Simulation summary

## Ba5Sb3F [I4/mcm]
DFT-HSE06 results
computed bandgap energy: 1.13 eV

## Pd3BiSb [C2/m]
DFT-HSE06 results
computed bandgap energy: 0.00 eV

## K2PuHfS4 [P2/m]
DFT-HSE06 results
computed bandgap energy: 0.00 eV

## Rb2Na2CmO4 [C2/m]
DFT-HSE06 results
computed bandgap energy: 1.64 eV